[DFT-r2SCAN] tetragonal beryllium diphosphide in I41/a, #88: energy of formation = -0.40 eV per atom